Calculated properties

- monoclinic ordered CdAs0.25P1.75 in P2, monoclinic: GLLB-SC electron band mass 0.29 m0
- orthorhombic scandium indium bismuth oxide (Sc3InBi2O4) in Amm2, orthorhombic: GGA-PBEsol (remark: doubtful: the cell and its end members may not have kept one structure) ΔE_mix vs. I4/mmm Sc2BiO2 and I4/mmm In2BiO2 -7.059 meV per atom